Calculated properties

- Ag3SbS2TeSe in P1, No. 1: HSE06 energy of mixing ΔE_mix (reference states: Ag3SbS2Se2 and Ag3SbS2Te2, both in space group C2) 2.952 meV atom⁻¹